Computed values

Formula; System; Method; Interatomic distance of the Cu-Cu pair the load elongates most, at the ideal strength point [Å]; Largest empty-sphere radius at the maximum stress, measured to nuclear centres [Å]; Maximum transverse slip between neighbouring atoms at the ideal strength point [Å]
substitutional Sb solute at the (221)[1-10] Σ9 symmetric tilt grain boundary of fcc Cu; one Sb atom per 0.39 nm² of boundary, pulled along its normal at 0 K with the lateral lattice held, 80-site bicrystal 5.1 Å across at its narrowest with boundaries 12 Å apart, strain counted from the clean bicrystal's length; r²SCAN; 3.69; 2.2; 0.4